Simulation summary

r²SCAN+rVV10 run on Bi2SeS2 (Pnma) finished: modulus of elasticity in shear = 12 GPa, E = 33 GPa
PET-MAD, by classical dynamics at 300 K run on LaY31Ag32 (Im-3m, cubic), temperature: 1200 finished: linear expansion coefficient α at 300 K from uMLIP molecular dynamics = 14.4 ×10⁻⁶ K⁻¹
DFT-r2SCAN run on Sc3AsS (Pnma, orthorhombic) finished: atomic volume = 19.2 A^3/atom
DFT-r2SCAN run on Hf2Zr8MnSb5 (I422), (211) surface finished: surface energy γ = 1.62 J m-2
r²SCAN+rVV10 run on platinum monosulfide(121) (P4_2/m, tetragonal) finished: surface energy γ = 1.33 J m-2
DFT-r2SCAN run on BiTa3O9 (Pnma, orthorhombic) finished: formation energy per atom = -2.77 eV/atom
DFT-r2SCAN run on LaThN2 (R-3m, rhombohedral) finished: D_calc = 9.24 g/cm3, decomposition energy (negative if stable) = -12 meV atom⁻¹, atomization energy per atom = 6.55 eV/atom, density of states at the Fermi level = 0.33 per eV per atom
DFT-PBEsol run on ZrWSi (Pnma, orthorhombic) finished: formation energy per atom = -0.70 eV/atom
DFT-r2SCAN run on TiPtZn2 (Cmcm), (021) surface finished: surface energy γ = 1.55 J m-2
DFT-r2SCAN run on TbNi2In (Pmma), (001) surface, no spin finished: surface energy γ = 0.87 J m-2
the study of adsorption in HSE06+D4 (starting from r²SCAN+rVV10's structures) run on CsP5(010) (Pmc2_1, orthorhombic) finished: E_ads of CO (HSE06+D4) = -0.20 eV
a hydrogen-like model (on r²SCAN's band mass) run on 8H-silicon carbide, point defect Cu_i (remark: a hydrogen-like estimate) finished: donor energy level below the bottom of the conduction band = 0.05 eV, depth of the defect's deepest level from the nearer band edge = 0.05 eV
DFT-HSE06 run on RbPbAsO4 (P2_1/m, monoclinic) finished: calculated direct gap E_g^dir = 4.64 eV, calculated electronic band gap E_g with SOC included = 4.45 eV
the study of adsorption in HSE06+D4 (starting from r²SCAN's structures) run on Ca13Au7(4-1-32) (R-3, rhombohedral) finished: adsorption energy ΔE_H calculated with HSE06+D4 = -0.31 eV, E_ads of CO (HSE06+D4) = -1.66 eV, HSE06+D4 adsorption energy difference ΔE_H* − ΔE_CO* = 1.35 eV
DFT-PBEsol run on YMnSi (P4/nmm, tetragonal) (remark: the magnetic order is undecided) finished: largest atomic magnetic moment = 1.87 μB, saturation magnetic polarisation J_s = 0.40 T, abs((N_↑ − N_↓)/(N_↑ + N_↓)) at E_F = 51 %, energy of the lowest non-ferromagnetic order relative to the ferromagnetic state = 0.0 meV per magnetic atom
DFT-r2SCAN run on Cu2PSe3 (C2/m, monoclinic) finished: D_calc = 5.24 g/cm3, decomposition energy (negative if stable) = 52 meV atom⁻¹, atomization energy per atom = 3.27 eV/atom
DFT-r2SCAN run on Tc3Sb4 (C2/m) finished: magnetic moment per atom = 0.00 Bohr magnetons per atom
the study of doping limits (r²SCAN+rVV10, against HSE06's band edges) run on Cu2CdGeTe2Se2 (Fmm2, orthorhombic) finished: n-type doping limit below the CBM = 0.19 eV, VBM-referenced Fermi energy at the hole-doping limit = -0.15 eV, lesser of the p-type doping limit above E_V and the n-type doping limit below E_C = -0.15 eV
the study of a defect (r²SCAN, along one configuration coordinate) run on CuCdAlS3 (Cm), Cr on Al's site finished: FWHM of the defect emission band at 300 K = 0.31 eV, HR factor of the defect = 10.3
DFT-r2SCAN run on copper germanium sulfide (Imm2, orthorhombic) finished: minimum site-exchange energy of two unlike atoms = 1.58 eV
r²SCAN+rVV10 run on Hg7In32TcSe24(10-1) (P1, triclinic) (remark: perhaps lowered by a distortion) finished: surface energy γ = 0.42 J m-2
DFT-r2SCAN run on D022 TaGa3 finished: K_0 = 144 GPa
r²SCAN+rVV10 run on H-neodymium orthoborate finished: D_calc = 5.67 g/cm3, decomposition energy (negative if stable) = 9 meV atom⁻¹
r²SCAN+rVV10 run on Cs5P2I(111) (I4/mcm, tetragonal) finished: surface energy γ = 0.28 J m-2
r²SCAN (on a learned potential's structures, which DFT didn't relax again where its forces were small, with any size correction from that potential's own relaxations) run on SrNdAlO4 (I4mm, tetragonal), ion: H, by: interstitial, directions: 3 finished: 3D percolation barrier for interstitial H migration = 1.067 eV
RPBE run on Pt2Au(10-10) (P-3m1, trigonal) finished: workfunction = 5.36 eV
DFT-HSE06 run on Sr3Zr2O7 (Ccce) finished: atomic volume = 14.7 A^3/atom
DFT-r2SCAN run on LaRuSi3 (I4mm) finished: modulus of elasticity in shear = 66 GPa, E = 167 GPa
DFT-r2SCAN run on Zn5In2S8 (C2, monoclinic) finished: formation energy per atom = -0.89 eV/atom
r²SCAN+rVV10 run on Lu3Pd4(4-3-11) (R-3, rhombohedral) finished: workfunction = 3.70 eV
DD-r²SCANH with spin-orbit coupling run on SrAlSiN3 (Pmc21) finished: DD-r2SCANH minimum direct gap minus fundamental gap = 0.03 eV
RPBE run on La6Fe9Al5(001) (I4/mcm, tetragonal) finished: DFT (RPBE) adsorption energy for N* = -2.23 eV